## PtIr3 [Pm-3m]
GGA-PBEsol results
DOS within ~0.4 eV of E_F: 1.292 states/eV per atom

## Ta3B4 [Immm], neutral B vacancy (3-fold site), 35-atom cell
GGA-PBEsol results
DOS within ~0.4 eV of E_F: 0.235 states/eV per atom

## Ni [R-3m], neutral H interstitial (H_i), biaxially strained by +1.6% in the (111) plane, cell of 27 atoms
GGA-PBE results
DOS within ~0.4 eV of E_F: 1.497 states/eV per atom
spin polarization near E_F: -70.56 %
net spin magnetization integrated over the cell: 17.28 Bohr magnetons
largest atomic spin magnetic moment: 0.698 Bohr magnetons

## rock-salt LuBi [Fm-3m]
r²SCAN results
DOS within ~0.4 eV of E_F: 0.125 states/eV per atom

## ordered Ta0.5Nb0.5Al3 [C2/m]
r²SCAN results
DOS within ~0.4 eV of E_F: 0.136 states/eV per atom

## B1 HfN
GGA-PBE results
DOS within ~0.4 eV of E_F: 0.300 states/eV per atom

## ZrTiCu2 [Cm], Ag substituting for Ti (6-fold site), 25% Ag
r²SCAN results
DOS within ~0.4 eV of E_F: 0.870 states/eV per atom

## PtZrS2Se2 [P3m1], Ta at the Zr position (Ta_Zr), 1 out of 4
LDA results
DOS within ~0.4 eV of E_F: 0.221 states/eV per atom

## ordered LiMg0.5Cd0.5Ag2 [C2/m]
LDA results
DOS within ~0.4 eV of E_F: 0.310 states/eV per atom

## L12 Pd3Co, neutral Co-on-Pd antisite (Co_Pd), 32 atoms per supercell
SCAN results
remark: doubtful: the cells may be in different spin or electronic states, so their differences needn't come from the stated change
DOS within ~0.4 eV of E_F: 1.001 states/eV per atom
spin polarization near E_F: -57.24 %
net spin magnetization integrated over the cell: 26.62 Bohr magnetons
largest atomic spin magnetic moment: 2.305 Bohr magnetons

## α-Zr(11-20) surface [P6_3/mmc], 4.8 Å slab
r²SCAN results
DOS within ~0.4 eV of E_F: 1.440 states/eV per atom

## IrLaSi3 [I4mm], Al at the Si position (Al_Si) (5-fold site), doped with 6.67% aluminum
SCAN results
DOS within ~0.4 eV of E_F: 0.288 states/eV per atom

## AlMo4S8 [I-4m2]
r²SCAN results
DOS within ~0.4 eV of E_F: 0.438 states/eV per atom
spin polarization near E_F: -29.34 %
largest atomic spin magnetic moment: 0.225 Bohr magnetons

## NbTiBa2O6 [P4/mmm], Cl at the O position (Cl_O) (next to 1 Nb and 1 Ti), doped with 16.7% chlorine
r²SCAN results
DOS within ~0.4 eV of E_F: 0.326 states/eV per atom

## CdSn5O6 [Pmm2], F substituting for O (site 1 of 4), 1 in 12
r2SCAN+rVV10 results
DOS within ~0.4 eV of E_F: 0.096 states/eV per atom

## Au3Pt5 [I4/mmm], Ag at the Au position (Ag_Au) (next to 4 Au and 8 Pt), 1 out of 12
LDA (VWN) results
DOS within ~0.4 eV of E_F: 0.934 states/eV per atom

## ordered W0.5Mo0.5C [P-3m1]
optB88-vdW results
DOS within ~0.4 eV of E_F: 0.310 states/eV per atom

## Ti4Hf2C3N3 [P1], neutral C-site vacancy (V_C) (site 3 of 3), 24 atoms per supercell
r²SCAN results
DOS within ~0.4 eV of E_F: 0.326 states/eV per atom

## Co3Ti3Ge2Si [P-6]
GGA-PBEsol results
DOS within ~0.4 eV of E_F: 0.744 states/eV per atom

## ordered GaSb0.75P0.25 [P-43m]
GGA-PBE results
DOS within ~0.4 eV of E_F: 0.041 states/eV per atom
ΔH_mix relative to GaSb (F-43m) and GaP (F-43m): 45.65 meV per atom

## Al2Ga4N5P [P3m1], O at the N position (O_N) (site 5 of 5), doped with 5% oxygen
GGA-PBE results
DOS within ~0.4 eV of E_F: 0.081 states/eV per atom

## Zr2S3Te [P3m1], I substituting for S (site 1 of 3), under +3% of biaxial strain in the (0001) plane (on the ordered crystal's own axes), 1 in 12
optB86b-vdW results
remark: doubtful: the average over energy may be far from the value at the Fermi level itself, and can even change the other way
DOS within ~0.4 eV of E_F: 0.469 states/eV per atom

## NiAs-type CrSb [P6_3/mmc]
GGA-PBEsol results
DOS within ~0.4 eV of E_F: 0.586 states/eV per atom
spin polarization near E_F: 34.46 %
largest atomic spin magnetic moment: 2.893 Bohr magnetons
experiment: ordered moment = 2.7 μB (for Cr, 298 K, neutron diffraction)

## Mo2Ti10Zr3N15 [P1], near pair
LDA results
DOS within ~0.4 eV of E_F: 0.402 states/eV per atom